DFT results

triclinic CuFeBr2I2 [P1, no. 1] / DFT-LDA (remark: doubtful: it includes the strain energy of another functional's geometry) / energy of formation: -0.51 eV per atom
tetragonal NaV2S2O [P4/mmm, no. 123] / HSE06 hybrid DFT / energy of formation: -1.75 eV per atom